First-principles data

## TaN (tantalum nitride) (space group P-6m2, #187), vacancy-mediated Si diffusion, replacing nitrogen, with a nitrogen-site vacancy as its partner
HSE06 on r²SCAN geometries results
remark: not checked against measurements; a hybrid on so coarse a k-mesh is unreliable in a metal; activation energies built on it missed their lab check
activation energy for migration within the (001) plane: 4.93 eV

## Ta (tantalum) (space group P4_2/mnm, #136), interstitial Si diffusion
RPBE on r²SCAN geometries results
remark: not checked against measurements; activation energies built on it missed their lab check
3D migration barrier: 1.06 eV

## β-silicon nitride (space group P6_3/m, #176), interstitial Fe diffusion, path: the lowest for long-range travel along one line, charge 0
DFT-r2SCAN results
remark: not checked against measurements
migration barrier: 0.37 eV
ΔV_m (> 0 if the migration barrier rises under compression): 1.6 Å3

## Mo2C (dimolybdenum carbide) (space group Pbcn, #60), interstitial Ni diffusion, cell edges ordered a < c < b
DFT-r2SCAN results
remark: not checked against measurements
activation energy for migration within the (010) plane: 1.44 eV
3D migration barrier: 1.59 eV
E_sol of Ni at the highest saddle point (μ_Ni = E_bulk): 4.57 eV

## rock-salt magnesium oxide, interstitial In diffusion, path: the lowest for long-range travel, charge +1
DFT-PBEsol results
remark: not checked against measurements
migration barrier: 1.09 eV

## ZrN (space group Fm-3m), Mn migration by the vacancy mechanism, on N's site, paired with a vacancy of N
DFT-r2SCAN results
remark: not checked against measurements; activation energies built on it missed their lab check
3D migration barrier: 2.53 eV
highest saddle-point energy for solute jumps, relative to the most stable solute–vacancy pair: 1.49 eV

## 4H-SiC (space group P63mc), N migration by the vacancy mechanism, path: the lowest for long-range travel within one plane, on C's site, paired with a vacancy of C, charge -1
DFT-PBEsol results
remark: not checked against measurements
migration barrier: 3.37 eV

## HfN (space group Fm-3m), Al migration by the vacancy mechanism, on Hf's site, paired with a vacancy of Hf
HSE06 on r²SCAN geometries results
remark: not checked against measurements; a hybrid on so coarse a k-mesh is unreliable in a metal; activation energies built on it missed their lab check
3D migration barrier: 4.49 eV

## TiN (titanium nitride) (space group Fm-3m, #225), interstitial Al diffusion
HSE06 on r²SCAN geometries results
remark: not checked against measurements; a hybrid on so coarse a k-mesh is unreliable in a metal
3D migration barrier: 1.75 eV

## diamond cubic silicon (space group Fd-3m, #227), interstitial Ga diffusion, path: the lowest for long-range travel, charge +1
DFT-r2SCAN results
migration barrier: 1.32 eV

## the Si vacancy on Ru/Si-terminated CsCl-type RuSi(211), ideal cut
DFT-r2SCAN results
remark: this method missed its lab check on pure metals' adatoms; this ideal face wouldn't be stable in equilibrium
activation energy for migration along [01-1]: 1.18 eV
effective diffusion barrier along [01-1], formation energy plus migration barrier, stoichiometric crystal at 300 °C: 3.23 eV
hopping barrier across [01-1]: 2.12 eV
Q_⊥ (E_f + E_m) for diffusion perpendicular to [01-1], stoichiometric crystal at 300 °C: 4.17 eV

## surface V_Ru on Ru2Al3(110) (Os2Al3 prototype, Al/Ru termination), surface reconstruction not considered
RPBE results
remark: the same calculation in r2SCAN missed its lab check on pure metals' adatoms; a lower path may exist; this ideal face wouldn't be stable in equilibrium; uses lower magnetic states in which it wasn't relaxed
hopping barrier across [-110]: 2.54 eV
Q_⊥ (E_f + E_m) for diffusion perpendicular to [-110], stoichiometric crystal at 300 °C: 3.01 eV

## WN (space group Pm-3m), Zn migration by the interstitial mechanism
RPBE on r²SCAN geometries results
remark: not checked against measurements
3D migration barrier: 4.82 eV
E_sol of Zn at the highest saddle point (μ_Zn = E_bulk): 6.76 eV

## diffusion of V_Al along the Σ3 (111) symmetric tilt grain boundary with a [1-10] tilt axis in CsCl-type NiAl
RPBE results
remark: not checked against measurements
migration energy barrier in the [1-10] direction: 1.46 eV
migration energy barrier in the [11-2] direction: 1.46 eV
minimum migration barrier over directions, relative to the bulk value: -0.19 eV
migration barrier in the easiest direction minus the bulk's, plus the segregation energy: -0.36 eV

## MoSi2 (space group I4/mmm), Li migration by the interstitial mechanism
optB86b-vdW on r²SCAN geometries results
remark: not checked against measurements
activation energy for migration within the (001) plane: 1.89 eV
3D migration barrier: 2.87 eV

## MoN (molybdenum mononitride) (space group Pnma, #62), vacancy-mediated Ti diffusion, substituting for Mo, with an Mo vacancy partner, cell setting b < c < a
DFT-r2SCAN results
remark: not checked against measurements; the perfect host can distort, which makes this less sure; activation energies built on it missed their lab check
activation energy for migration within the (100) plane: 2.74 eV
upper-bound activation energy for migration in three dimensions: 3.08 eV
highest saddle-point energy for solute jumps, relative to the most stable solute–vacancy pair: 2.65 eV